DFT results

formula, system, theory, remark, ΔrH(298 K) [eV]
reaction Cu(hfac)2(g) + 2 [AlCl3]2(g) + 4 H2(g) → CuAl2(s) + 2 Al(hfac)Cl2(g) + 8 HCl(g), hfac: hexafluoroacetylacetonate, ωB97M(2) with measured sublimation enthalpies and rev-vdW-DF2's formation energy of the solid, the same calculation in ωB97M-V missed its lab check, 5.44